Computed values

1. amorphous In-Ga-Zn oxide (In:Ga:Zn = 1:1:4), Zn atom (bonded to 4 O; 3.97 Å from the defect) at an O vacancy (charge +2; the missing O was bonded to 4 Zn; nearest metals Zn at 1.9 Å, Zn at 2.0 Å, Zn at 2.2 Å, Zn at 2.5 Å and Zn at 3.4 Å): HSE06 on r2SCAN geometries (remark: such values missed their lab check; a learned potential made the glass; includes a lasting rearrangement of the glass) C_Q (e²qQ/h) of ⁶⁷Zn 29.8 MHz
2. amorphous In-Ga oxide (In:Ga = 1:5), O atom (bonded to 1 In and 2 Ga at 1.87 to 2.09 Å), defect-free, quenched sample 5: HSE06 on r2SCAN geometries (remark: such values missed their lab check; a learned potential made the glass) C_Q(¹⁷O) 4.86 MHz
3. dissociation of adsorbed CH3OH into adsorbed CH3 and OH on the Al-terminated NiAl(100) surface: harmonic transition-state theory on r2SCAN+rVV10//rev-vdW-DF2 (remark: the same calculation in rev-vdW-DF2 missed its lab check on barriers; may include the slab's own magnetism) log₁₀ of the forward rate constant kf (s⁻¹) at 200 °C 5.8, log₁₀ of the forward rate constant kf (s⁻¹) at 300 °C 7.4, log₁₀ of the forward rate constant kf (s⁻¹) at 400 °C 8.5, log10 of the backward rate constant in site⁻¹ s⁻¹ at 300 °C and unit coverages -14.8, log10 of the reactive uptake coefficient per gas-surface collision at T = 300 °C -0.1
4. AlN(0001) with three F for every four top Al atoms, after adsorption of 4.0 HF per nm², 1.00 nm² cell: r2SCAN+rVV10 (remark: a rebuilt layer, which a real surface needn't reach; from a provisional projection; the polar slab has an unscreened field) arithmetic mean of the H-N ICOHP over added H atoms bonded to 1 N -8.80 eV, ICOBI bond index of the H–N bonds, averaged over added H with N coordination number 1 0.83
5. LaAlO3 glass, reaction Al-O + NH3 → Al-NH2 + H-O of one molecule with one Al-O bond, at the bond with the lowest transition state found: r2SCAN+rVV10 (remark: barely checked against measurements; a learned potential made the glass; probably about 0.2 eV too low, to judge by coupled cluster on molecules; the search is unsure in glasses with a metal) activation energy Ea from the lowest-energy pre-reaction state at the bond 0.88 eV
6. W(110)/a-SiO2/W(110) (+1.8 O/nm²), W atom (bonded to 1 O at 2.16 Å and 8 W at 2.63 to 3.20 Å; 3.2 Å from the defect's centre; in the electrode's outer plane) at a W vacancy (in the electrode's outer plane) in a stack: r2SCAN ΔSCF (remark: atoms' shifts narrowly missed their lab check; one small model of the interface; the stack has a lower, rebuilt form) W 4f7/2 BE (vs. EF, calibrated to one measured line) 30.91 eV, W 4f binding energy shift with respect to the average peak position within the electrode without the defect -0.20 eV
7. a-GaZnO (Ga:Zn = 1:5), Zn atom (bonded to 5 O; 3.06 Å from the defect) at interstitial H (charge -1; as a hydroxyl; nearest metals Zn at 2.3 Å, Zn at 2.3 Å, Zn at 2.4 Å, Zn at 2.6 Å and Zn at 2.9 Å): HSE06 on r2SCAN geometries (remark: such values missed their lab check; a learned potential made the glass; it may ionize in a larger cell; metals trap two of the electrons, and in HSE06 such forms are almost never as stable as charge +1; includes a lasting rearrangement of the glass; the sign means little, as η is near 1) C_Q (e²qQ/h) of ⁶⁷Zn -8.8 MHz
8. single Ta adatom on free-standing pristine monolayer 1H-MoS2 under 4% biaxial tensile strain, at the transition state for passing through: r2SCAN+rVV10 (remark: the highest hop lies on one face, not in the crossing) distance from the sheet's mid-plane 2.90 Å, QB(Ta) 1.10 e, minimum Ta–S distance 2.31 Å, minimum Ta–Mo distance 3.14 Å, E_def of the sheet 0.29 eV
9. hydroxylated rutile SnO2(110), with 4.7 terminal OH and 4.7 bridging OH per nm², O atom (in C2F3O2; bonded to C, and to Sn of the surface) of the adsorbed product of the step OH* + CF3COOH → O2CCF3* + H2O, coverage 0.78 per nm²: r2SCAN on r2SCAN+rVV10 geometries (remark: the product may have lower forms) atoms-in-molecules (AIM) charge on O in the ground state -1.25 e, q_Bader(O) with the core hole (hole charge included) -0.73 e, adsorbate Bader electron gain in the core-hole state (overstates charge transfer) 0.22
10. 1L-NbOCl2 in the NbOI2-type phase, at +4% strain along the halogen-bridged axis with the other axis held, relaxed from a polar start: PBEsol (remark: not checked against measurements) VBM energy with the top-side vacuum level set to zero -5.849 eV, CBM energy referenced to the top-surface vacuum level -5.187 eV
11. oxygen-deficient, aluminum-doped ZrO2 in the polar Pca21 structure (compensating vacancies on 3.12% of O sites, dopants on 12.5% of cation sites and filling adjacent cation layers one by one along the c axis), stress-free, Zr28Al4O62 cell: LDA (remark: not checked against measurements; the polar phase is strongly distorted) a-axis lattice constant 5.181 Å, lattice constant b 4.993 Å, lattice constant c 4.998 Å
12. bare Ta(110), ordered monolayer of the carboxylic acid C12H24O3 (R-COOH → RCOO* + ½ H2, R = 11-hydroxyundecyl), 5.21 molecules per nm², 2 per cell: r2SCAN+rVV10 on rev-vdW-DF2 geometries (remark: not checked against measurements; a carboxylate has bent over, and binds through its carbon too) reaction energy per molecule relative to the uncoated surface and gas-phase molecules (negative = favorable) -4.46 eV